Formula & Space group & System & Functional & Remark & Result \\
\hline
the gas-phase abstraction Mo((CH3)3CN)2Cl2 + OH → Mo(CH3C(CH2)(CH3)N)((CH3)3CN)Cl2 + H2O & - & - & ωB97X-D3(BJ) & - & S(TS) − S(separated reactants) at 298 K and 1 bar on the doublet spin surface -143.2 J/(mol K); zero-point vibrational energy contribution to the enthalpy of activation from separated reactants along the doublet path -5.9 kJ mol⁻¹ \\
amorphous gallium zinc oxide with an atomic Ga:Zn ratio of 2:1 & - & Zn atom (neighbours O at 1.90, 1.94 and 1.99 Å; H at 1.73 Å; nearest metal Ga at 2.63 Å; 1.73 Å from the defect) at an O vacancy with one H 2.8 Å away (charge -1; as H on metal; the missing O was bonded to 2 Ga and 1 Zn; the metals nearest to the vacant site are Ga at 1.5 Å, Ga at 1.5 Å, Zn at 2.6 Å, Ga at 3.5 Å and Zn at 3.5 Å) & r2SCAN ΔSCF & not checked against measurements; a learned potential made the glass; metals trap two of the electrons; without the cell's charged background, about 0.2 eV higher per unit of positive charge & Zn 2p core-level shift (CLS) from the mean Zn binding energy in the pristine film -0.42 eV \\
an antiparallel bilayer of CdI2-type CaCl2 in AbC AcB stacking & - & sites lettered from the bottom, anions in capitals & optB86b-vdW & not checked against measurements & VBM energy with the top-side vacuum level set to zero -8.177 eV; conduction band minimum relative to the top vacuum level -2.688 eV \\
Ru2Al3 & I4/mmm & S trapped at a vacancy of Ru & r2SCAN+rVV10 on rescaled r2SCAN geometries & not checked against measurements & log₁₀ cv for 50% S trapping at 100 °C (cv in vacancies per host atom) -46.9; log₁₀ cv for 50% S trapping at 400 °C (cv in vacancies per host atom) -26.3; log₁₀ cv for 50% S trapping at 800 °C (cv in vacancies per host atom) -16.8 \\
bare NiAl(110) & - & ordered monolayer of the amine C6H7N (R-NH2 → RNH2*, R = phenyl), 4.33 molecules per nm², 2 per cell & r2SCAN+rVV10 on rev-vdW-DF2 geometries & this kind of calculation missed its lab check; such changes were mostly too negative & ΔΦ -2.26 eV \\
an O vacancy near the interface of amorphous SiO2 on β-Ga2O3(-201) & - & 3.0 Å into the amorphous SiO2 from interface 1, at a site bonded to 2 Si & HISS & one site in one model; a metastable level in HSE06; the same calculation in HSE06 missed its lab check & charge transition level (CTL) +1/0 with the β-Ga2O3 VBM set to zero 2.19 eV \\
the gas-phase protolysis Pt(CH3)2(cod) + (CH3)3CNH2 → Pt((CH3)3CNH)(CH3)(cod) + CH4 & - & cod: 1,5-cyclooctadiene & ωB97X-D3(BJ) & - & length of the reacting Pt–C bond in the first reactant 2.06 Å; MBO(Pt–C) for the reacting bond in the first reactant 0.93; Hirshfeld charge of Pt in the first reactant 0.36 e; length of the hydrogen–nitrogen bond that reacts in the second reactant 1.02 Å; Mayer bond order in reactant 2 of the H–N bond involved in the reaction 0.99 \\
TiN & Fm-3m & ordered alloy with Si on 1 of 8 N sites, neutral Ti8N7Si cell of symmetry Fm-3m, in tension along [100], other stresses relaxed & r²SCAN & - & min. Ti-N distance at max. stress (neighbors defined at zero strain) 1.97 Å; max. Ti-N interatomic distance at max. stress (zero-strain neighbor list) 2.51 Å; min. Ti-Si distance at max. stress (neighbors defined at zero strain) 2.28 Å; max. Ti-Si interatomic distance at max. stress (zero-strain neighbor list) 2.58 Å \\
(0001)-oriented wurtzite Al0.67Sc0.33N between shorted (110)-oriented molybdenum electrodes & - & 8 cation planes thick, ordered alloy with zigzag chains of the rarer cation, at +2% biaxial strain, bcc Mo strained to fit the film, abrupt single-domain model & r2SCAN+rVV10 & not checked against measurements; the electrode is strained by up to 5.7% & electric field in the film perpendicular to the interfaces (positive in the polarisation direction) 1.4 MV/cm \\
regular Si-O bond near the interface of nitrided SiO2 on Si0.75Ge0.25(110) strained to Si & - & 0.0 Å into the amorphous SiO2 from interface 1, total charge 0, reaction: among the atoms of Si-O + H2, a step that breaks H-H and forms Si-H and O-H & HSE & one path at one site in one model; a more direct path may be much lower; not checked against measurements & forward energy barrier 1.75 eV; reverse energy barrier 0.60 eV \\
perovskite SrZrO3 with 1 Zr replaced by Y and 1 O by F in a supercell of 8 formula units & - & lowest in energy of the arrangements tried, cell shape and volume relaxed, space group P1 & r2SCAN+rVV10 & not checked against measurements & maximum O displacement from the ideal position 0.65 Å; maximum F displacement from the ideal position 0.62 Å \\
amorphous indium zinc oxide with an atomic In:Zn ratio of 2:1 & - & In atom (bonded to 5 O; 3.51 Å from the defect) at interstitial H (charge +1; as a hydroxyl; nearest metals In at 2.7 Å, In at 2.8 Å, Zn at 2.8 Å, In at 2.9 Å and In at 3.1 Å) & r²SCAN & such values missed their lab check, which had only other elements; a learned potential made the glass & C_Q(¹¹⁵In) -121 MHz; EFG asymmetry parameter η 0.82 \\
single Rh adatom at an A step (with a square microfacet) of Ag(111) & - & - & r2SCAN+rVV10 & the adatom is metastable, as it's lower once it enters or rearranges the surface & minimum Ag distance at the step's foot 2.63 Å; Bader charge at the foot of the step -0.20 e; absolute Hirshfeld spin moment at the foot of the step 0.00 μ_B \\
monoclinic (P21/c) Hf0.5Zr0.5O2 with Zn on 6.25% of the cation sites and W on 6.25% of the cation sites & - & stress-free, one quasi-random Hf14Zr14Zn2W2O64 cell & r2SCAN+rVV10 & - & average Born effective charge of Zn 2.57 e; average Born effective charge of Hf 5.22 e; average Born effective charge of Zr 5.29 e; average Born effective charge of W 6.83 e; average Born effective charge of O -2.59 e \\
AlN (aluminum nitride) & F-43m & substitutional Be on the Al site at the (111) intrinsic stacking fault, net charge -1, measured from its energy in the bulk on whichever side of the polar fault is lower in energy & PBEsol on rescaled r2SCAN geometries (VASP) & not checked against measurements; uncertain by about 0.02 eV from the potential step across the fault & E_seg (hexagonal stacking, 0.3 Å from the fault midplane toward the cation face) 0.233 eV; site energy E_site in hexagonal (ABA) stacking at a distance of 2.2 Å from the central plane of the fault in the anion-face direction 0.024 eV; site energy at 4.7 Å from the fault center toward the anion face (cubic stacking) 0.007 eV \\
otherwise Cl-terminated Si(001)-2×1 & - & band of the Si-H stretch of SiH bonded to two Cl and Si (one mode per cell) at the reacting site after the step SiHCl3(g) → SiHCl2* + Cl* (at the two atoms of one dimer (bare Si and bare Si)), 2.4 nm² per periodic cell & r2SCAN+rVV10 & not checked against measurements; the product may have lower forms & IIR per cell (E ⊥ surface) 0.1 km/mol \\